DFT results

Compound, Space group, System, Functional, Remark, Maximum zone-center phonon frequency (no LO-TO splitting) [cm^-1]
cubic WRu2Al, #225, -, PET-OMat-S (machine-learned potential), without LO-TO splitting, 293
cubic LaAs, #225, with the lattice vectors of LaP, PET-OMAD-S (machine-learned potential), without LO-TO splitting, 125
cubic Y4Bi3Sb, #221, -, optB88-vdW, without LO-TO splitting, 153
antifluorite Mg2Pb, -, with the lattice vectors of Mg2Sn, PET-OMat-S (machine-learned potential), without LO-TO splitting, 209